Calculated properties

RPBE gives C incorporated on the S sublattice (CS) in tungstenite (WS2) [P63/mmc] (C_3v-symmetric center with charge -1, 2H host at measured lattice parameters) a mean separation of the defect's carbon atom from 3 neighbouring tungsten atoms of 2.051 Å.